Simulation summary

1. InGaZnO₄ quenched into the amorphous state at 3 K ps⁻¹, H atom (neighbours Zn at 1.73 Å (which has 3 O), In at 1.80 Å (4 O); nearest O at 2.49 and 2.54 Å) at interstitial H (charge -1; as H on metal; nearest metals Zn at 1.7 Å, In at 1.8 Å, In at 2.8 Å, Ga at 3.3 Å and Zn at 3.5 Å): LAK on r2SCAN geometries (remark: such values missed their lab check, which had only other elements; a learned potential made the glass; usually not the lowest form at this charge) nuclear quadrupole coupling constant C_Q of ²H 0.061 MHz, electric-field-gradient (EFG) asymmetry η 0.52
2. non-crystalline In–Ga–Zn oxide with [In]:[Ga]:[Zn] = 1:1:2, H atom (of a hydroxyl; nearest O at 0.966 and 2.76 Å; its O has Ga at 1.89 Å (which has 4 O), Zn at 2.16 Å (3 O), In at 2.50 Å (6 O)) at interstitial H (charge -1; as a hydroxyl; nearest metals Ga at 2.5 Å, Zn at 2.8 Å, In at 2.9 Å, Ga at 3.0 Å and Zn at 3.3 Å): r2SCAN (remark: such values missed their lab check, which had only other elements; a learned potential made the glass; metals trap two of the electrons, and in HSE06 such forms are almost never as stable as charge +1; includes a lasting rearrangement of the glass) nuclear quadrupole coupling constant C_Q of ²H 0.300 MHz, electric-field-gradient (EFG) asymmetry η 0.05
3. non-crystalline In–Ga–Zn oxide with [In]:[Ga]:[Zn] = 1:1:4, H atom (of a hydroxyl; nearest O at 0.968 and 2.62 Å; its O has Zn at 2.06 Å (which has 3 O), In at 2.27 Å (6 O), In at 2.34 Å (6 O)) at interstitial H (charge -1; as a hydroxyl; nearest metals Zn at 2.3 Å, In at 2.6 Å, Ga at 2.7 Å, In at 2.8 Å and Ga at 2.8 Å): LAK on r2SCAN geometries (remark: such values missed their lab check, which had only other elements; a learned potential made the glass; it may ionize in a larger cell; metals trap two of the electrons, and in HSE06 such forms are almost never as stable as charge +1) nuclear quadrupole coupling constant C_Q of ²H 0.295 MHz, electric-field-gradient (EFG) asymmetry η 0.02
4. non-crystalline In–Ga–Zn oxide with [In]:[Ga]:[Zn] = 1:3:2, H atom (of a hydroxyl; nearest O at 0.966 and 2.44 Å; its O has Ga at 1.96 Å (which has 5 O), Zn at 2.21 Å (5 O)) at interstitial H (charge -1; as a hydroxyl; nearest metals Ga at 2.4 Å, Zn at 2.6 Å, In at 2.9 Å, Zn at 3.0 Å and Zn at 3.0 Å): HSE06 on r2SCAN geometries (remark: such values missed their lab check, which had only other elements; a learned potential made the glass; metals trap two of the electrons, and in HSE06 such forms are almost never as stable as charge +1; includes a lasting rearrangement of the glass) nuclear quadrupole coupling constant C_Q of ²H 0.301 MHz, electric-field-gradient (EFG) asymmetry η 0.08
5. non-crystalline In–Ga–Zn oxide with [In]:[Ga]:[Zn] = 4:1:1, H atom (of a hydroxyl; nearest O at 0.983 and 1.72 Å; its O has In at 2.19 Å (which has 6 O), In at 2.20 Å (6 O)) at interstitial H (charge +1; as a hydroxyl; nearest metals In at 2.4 Å, In at 2.8 Å, In at 2.8 Å, In at 2.9 Å and Ga at 3.0 Å): HSE06 on r2SCAN geometries (remark: such values missed their lab check, which had only other elements; a learned potential made the glass) nuclear quadrupole coupling constant C_Q of ²H 0.242 MHz, electric-field-gradient (EFG) asymmetry η 0.08
6. amorphous In-Zn oxide (In:Zn = 1:5), H atom (neighbours Zn at 1.71 Å (which has 3 O), Zn at 1.84 Å (3 O), In at 2.15 Å (4 O); nearest O at 2.75 and 2.79 Å) at an O vacancy holding one H (charge +1; as H on metal; the missing O was bonded to 1 In and 3 Zn; nearest metals Zn at 1.9 Å, Zn at 2.0 Å, In at 2.4 Å, Zn at 2.8 Å and Zn at 3.1 Å): LAK on r2SCAN geometries (remark: such values missed their lab check, which had only other elements; a learned potential made the glass) nuclear quadrupole coupling constant C_Q of ²H 0.045 MHz, electric-field-gradient (EFG) asymmetry η 0.64
7. amorphous ternary oxide containing gallium and zinc in a mole ratio of 5 to 1, H atom (neighbours Ga at 1.54 Å (which has 3 O), Ga at 1.81 Å (5 O); nearest O at 2.41 and 2.50 Å) at interstitial H (charge -1; as H on metal; nearest metals Ga at 1.5 Å, Ga at 1.8 Å, Ga at 3.0 Å, Ga at 3.1 Å and Ga at 3.2 Å): LAK on r2SCAN geometries (remark: such values missed their lab check, which had only other elements; a learned potential made the glass; usually not the lowest form at this charge) nuclear quadrupole coupling constant C_Q of ²H 0.119 MHz, electric-field-gradient (EFG) asymmetry η 0.08
8. amorphous In-Ga-Zn oxide (In:Ga:Zn = 3:1:2), H atom (neighbours Zn at 1.65 Å (which has 3 O), Zn at 1.72 Å (4 O); nearest O at 2.67 and 2.70 Å) at interstitial H (charge -1; as H on metal; nearest metals Zn at 1.7 Å, Zn at 1.7 Å, In at 3.0 Å, In at 3.2 Å and Ga at 3.3 Å): HSE06 on r2SCAN geometries (remark: such values missed their lab check, which had only other elements; a learned potential made the glass; the structure isn't a minimum in HSE06; usually not the lowest form at this charge; includes a lasting rearrangement of the glass) nuclear quadrupole coupling constant C_Q of ²H 0.072 MHz, electric-field-gradient (EFG) asymmetry η 0.27
9. non-crystalline In–Ga–Zn oxide with [In]:[Ga]:[Zn] = 2:2:1, H atom (neighbours In at 1.98 Å (which has 4 O), Ga at 2.11 Å (4 O), In at 2.17 Å (6 O); nearest O at 2.36 and 2.41 Å) at interstitial H (charge -1; as H on metal; nearest metals In at 2.0 Å, Ga at 2.1 Å, In at 2.2 Å, Ga at 2.6 Å and Ga at 3.0 Å): LAK on r2SCAN geometries (remark: such values missed their lab check, which had only other elements; a learned potential made the glass; usually not the lowest form at this charge; the sign means little, as η is near 1) nuclear quadrupole coupling constant C_Q of ²H 0.014 MHz, electric-field-gradient (EFG) asymmetry η 0.91
10. non-crystalline In–Ga–Zn oxide with [In]:[Ga]:[Zn] = 10:1:1, H atom (of a hydroxyl; nearest O at 0.982 and 1.83 Å; its O has In at 2.18 Å (which has 5 O), In at 2.19 Å (5 O)) at interstitial H (charge +1; as a hydroxyl; nearest metals In at 2.6 Å, In at 2.6 Å, In at 3.0 Å, In at 3.1 Å and In at 3.2 Å): LAK on r2SCAN geometries (remark: such values missed their lab check, which had only other elements; a learned potential made the glass; includes a lasting rearrangement of the glass) nuclear quadrupole coupling constant C_Q of ²H 0.240 MHz, electric-field-gradient (EFG) asymmetry η 0.08
11. amorphous ternary oxide containing gallium and zinc in a mole ratio of 2 to 1, H atom (of a hydroxyl; nearest O at 0.995 and 1.71 Å; its O has Zn at 1.95 Å (which has 4 O), Zn at 2.04 Å (2 O), Zn at 2.08 Å (5 O)) at interstitial H (charge -1; as a hydroxyl; nearest metals Zn at 2.4 Å, Zn at 2.5 Å, Zn at 2.6 Å, Zn at 2.8 Å and Ga at 2.8 Å): LAK on r2SCAN geometries (remark: such values missed their lab check, which had only other elements; a learned potential made the glass; metals trap two of the electrons, and in HSE06 such forms are almost never as stable as charge +1; includes a lasting rearrangement of the glass) nuclear quadrupole coupling constant C_Q of ²H 0.204 MHz, electric-field-gradient (EFG) asymmetry η 0.01
12. a-In₂O₃, H atom (of a hydroxyl; nearest O at 0.985 and 2.04 Å; its O has In at 2.24 Å (which has 6 O), In at 2.27 Å (6 O)) at interstitial H (charge -1; as a hydroxyl; nearest metals In at 2.6 Å, In at 2.7 Å, In at 3.0 Å, In at 3.1 Å and In at 3.2 Å): HSE06 on r2SCAN geometries (remark: such values missed their lab check, which had only other elements; a learned potential made the glass; it may ionize in a larger cell; metals trap two of the electrons, and in HSE06 such forms are almost never as stable as charge +1; includes a lasting rearrangement of the glass) nuclear quadrupole coupling constant C_Q of ²H 0.241 MHz, electric-field-gradient (EFG) asymmetry η 0.03
13. amorphous ternary oxide containing indium and gallium in a mole ratio of 3 to 1, H atom (of a hydroxyl; nearest O at 0.989 and 1.84 Å; its O has In at 2.23 Å (which has 6 O), In at 2.25 Å (6 O), In at 2.36 Å (6 O)) at interstitial H (charge +1; as a hydroxyl; nearest metals In at 2.6 Å, In at 2.7 Å, In at 2.8 Å, In at 2.9 Å and In at 3.0 Å): HSE06 on r2SCAN geometries (remark: such values missed their lab check, which had only other elements; a learned potential made the glass; includes a lasting rearrangement of the glass) nuclear quadrupole coupling constant C_Q of ²H 0.223 MHz, electric-field-gradient (EFG) asymmetry η 0.03
14. amorphous ternary oxide containing indium and gallium in a mole ratio of 2 to 1, H atom (of a hydroxyl; nearest O at 1.013 and 1.58 Å; its O has In at 2.17 Å (which has 6 O), In at 2.19 Å (6 O), In at 2.24 Å (6 O)) at interstitial H (charge +1; as a hydroxyl; nearest metals In at 2.4 Å, In at 2.6 Å, In at 2.7 Å, In at 2.7 Å and Ga at 2.9 Å): r2SCAN (remark: such values missed their lab check, which had only other elements; a learned potential made the glass) nuclear quadrupole coupling constant C_Q of ²H 0.166 MHz, electric-field-gradient (EFG) asymmetry η 0.09
15. non-crystalline In–Ga–Zn oxide with [In]:[Ga]:[Zn] = 3:1:1, H atom (of a hydroxyl; nearest O at 0.992 and 1.63 Å; its O has In at 2.12 Å (which has 7 O), In at 2.18 Å (6 O)) at interstitial H (charge +1; as a hydroxyl; nearest metals In at 2.4 Å, In at 2.8 Å, Zn at 2.8 Å, In at 2.8 Å and In at 2.9 Å): LAK on r2SCAN geometries (remark: such values missed their lab check, which had only other elements; a learned potential made the glass) nuclear quadrupole coupling constant C_Q of ²H 0.203 MHz, electric-field-gradient (EFG) asymmetry η 0.01
16. amorphous In-Ga-Zn oxide (In:Ga:Zn = 4:2:3), H atom (neighbours Ga at 1.64 Å (which has 3 O), In at 1.92 Å (5 O); nearest O at 2.66 and 2.77 Å) at an O vacancy holding one H (charge +1; as H on metal; the missing O was bonded to 2 In and 1 Ga; nearest metals Ga at 1.6 Å, In at 2.1 Å, In at 2.9 Å, In at 3.1 Å and Ga at 3.2 Å): HSE06 on r2SCAN geometries (remark: such values missed their lab check, which had only other elements; a learned potential made the glass) nuclear quadrupole coupling constant C_Q of ²H 0.079 MHz, electric-field-gradient (EFG) asymmetry η 0.20
17. amorphous In-Ga oxide (In:Ga = 1:5), H atom (of a hydroxyl; nearest O at 0.995 and 1.69 Å; its O has Ga at 1.96 Å (which has 5 O), In at 2.15 Å (6 O)) at interstitial H (charge +1; as a hydroxyl; nearest metals Ga at 2.4 Å, Ga at 2.5 Å, In at 2.5 Å, Ga at 2.8 Å and Ga at 2.9 Å): r2SCAN (remark: such values missed their lab check, which had only other elements; a learned potential made the glass) nuclear quadrupole coupling constant C_Q of ²H 0.200 MHz, electric-field-gradient (EFG) asymmetry η 0.12
18. non-crystalline In–Ga–Zn oxide with [In]:[Ga]:[Zn] = 2:1:1, H atom (neighbours Zn at 1.64 Å (which has 3 O), In at 1.83 Å (5 O); nearest O at 2.67 and 2.83 Å) at interstitial H (charge -1; as H on metal; nearest metals Zn at 1.6 Å, In at 1.8 Å, In at 3.2 Å, In at 3.4 Å and Ga at 3.5 Å): r2SCAN (remark: such values missed their lab check, which had only other elements; a learned potential made the glass; usually not the lowest form at this charge; includes a lasting rearrangement of the glass) nuclear quadrupole coupling constant C_Q of ²H 0.081 MHz, electric-field-gradient (EFG) asymmetry η 0.15
19. amorphous In-Ga oxide (In:Ga = 1:1), H atom (neighbours Ga at 1.61 Å (which has 3 O), Ga at 1.97 Å (5 O); nearest O at 2.42 and 2.55 Å) at interstitial H (charge -1; as H on metal; nearest metals Ga at 1.6 Å, Ga at 2.0 Å, Ga at 2.8 Å, In at 3.2 Å and In at 3.2 Å): HSE06 on r2SCAN geometries (remark: such values missed their lab check, which had only other elements; a learned potential made the glass; usually not the lowest form at this charge) nuclear quadrupole coupling constant C_Q of ²H 0.070 MHz, electric-field-gradient (EFG) asymmetry η 0.22
20. non-crystalline In–Ga–Zn oxide with [In]:[Ga]:[Zn] = 2:1:3, H atom (neighbours Zn at 1.58 Å (which has 3 O), Zn at 1.86 Å (4 O); nearest O at 2.38 and 2.58 Å) at interstitial H (charge -1; as H on metal; nearest metals Zn at 1.6 Å, Zn at 1.9 Å, Zn at 2.8 Å, Zn at 3.0 Å and In at 3.1 Å): HSE06 on r2SCAN geometries (remark: such values missed their lab check, which had only other elements; a learned potential made the glass; the structure isn't a minimum in HSE06; usually not the lowest form at this charge) nuclear quadrupole coupling constant C_Q of ²H 0.087 MHz, electric-field-gradient (EFG) asymmetry η 0.10
21. non-crystalline In–Ga–Zn oxide with [In]:[Ga]:[Zn] = 1:3:6, H atom (neighbours Ga at 1.64 Å (which has 4 O), Zn at 1.92 Å (4 O); nearest O at 2.42 and 2.48 Å) at interstitial H (charge -1; as H on metal; nearest metals Ga at 1.6 Å, Zn at 1.9 Å, Ga at 2.5 Å, Zn at 3.2 Å and Zn at 3.5 Å): LAK on r2SCAN geometries (remark: such values missed their lab check, which had only other elements; a learned potential made the glass; usually not the lowest form at this charge) nuclear quadrupole coupling constant C_Q of ²H 0.051 MHz, electric-field-gradient (EFG) asymmetry η 0.73
22. a-Ga₂O₃, H atom (neighbours Ga at 1.57 Å (which has 3 O); nearest O at 2.44 and 2.56 Å) at an O vacancy holding one H (charge +1; as H on metal; the missing O was bonded to 4 Ga; nearest metals Ga at 1.8 Å, Ga at 2.1 Å, Ga at 2.2 Å, Ga at 2.3 Å and Ga at 3.4 Å): r2SCAN (remark: such values missed their lab check, which had only other elements; a learned potential made the glass) nuclear quadrupole coupling constant C_Q of ²H 0.079 MHz, electric-field-gradient (EFG) asymmetry η 0.07
23. non-crystalline In–Ga–Zn oxide with [In]:[Ga]:[Zn] = 1:2:1, H atom (neighbours Ga at 1.66 Å (which has 4 O), Zn at 1.92 Å (3 O), In at 2.40 Å (5 O); nearest O at 2.58 and 2.60 Å) at an O vacancy holding two H (charge 0; as two H on metals; the missing O was bonded to 1 In, 2 Ga and 1 Zn; nearest metals Zn at 1.9 Å, Ga at 2.0 Å, In at 2.2 Å, Ga at 3.0 Å and Ga at 3.2 Å): HSE06 on r2SCAN geometries (remark: such values missed their lab check, which had only other elements; a learned potential made the glass; includes a lasting rearrangement of the glass) nuclear quadrupole coupling constant C_Q of ²H 0.058 MHz, electric-field-gradient (EFG) asymmetry η 0.42
24. amorphous ternary oxide containing indium and zinc in a mole ratio of 1 to 1, H atom (neighbours Zn at 1.73 Å (which has 3 O), In at 2.14 Å (5 O), In at 2.23 Å (5 O); nearest O at 2.67 and 2.71 Å) at an O vacancy holding one H (charge +1; as H on metal; the missing O was bonded to 3 In and 1 Zn; nearest metals Zn at 2.0 Å, In at 2.2 Å, In at 2.2 Å, In at 2.7 Å and Zn at 3.3 Å): r2SCAN (remark: such values missed their lab check, which had only other elements; a learned potential made the glass) nuclear quadrupole coupling constant C_Q of ²H 0.033 MHz, electric-field-gradient (EFG) asymmetry η 0.59